MgLa4Cu in P4/mmm, Au substituting for Mg, 25% Au | r²SCAN | cell length a: 3.690 Å | lattice parameter c: 13.33 Å | average distance from the dopant site to its 12 nearest neighbors: 3.456 Å | change in average atomic volume: -2.340 %
TiCoCuSn in F-43m, Bi substituting for Sn, 1 in 8 | GAM | total spin moment per cell: 1 μ_B | maximum local spin moment: 0.514 μ_B
tetragonal MnNiP(1 0 0) surface in P4/nmm, no. 129, 8.4 Å thick film | MS-B86bl | electron work function: 4.45 eV
tetragonal Co₂ZrSi₂ in I4/mmm, no. 139, Co-site Sc (Sc_Co), 1-in-10 replacement | TM | DOS near E_F (about ±0.4 eV): 0.549 states/eV per atom